DFT results

r2SCAN+rVV10 run on OH-terminated amorphous SiO2 (4.1 OH nm⁻²), band of the antisymmetric C-H stretch of CH2 bonded to C and Si (mixed with the antisymmetric C-H stretch of CH2 bonded to two C; one mode per cell) at the reacting site after the step O-H* + O-Si(nPr)Cl2* → (O)2Si(nPr)Cl* + HCl (earlier: Si(nPr)Cl3 binds at O-H and loses Cl as HCl), 1.5 nm² cell (remark: one small patch, and a learned potential made the glass; the product may have lower forms) finished: mean bond distance of the stretching bonds = 1.098 Å, interatomic force constant along the bond axis, from the Cartesian Hessian = 28.9 eV/Å², relative contribution of the named vibration to the band = 77 %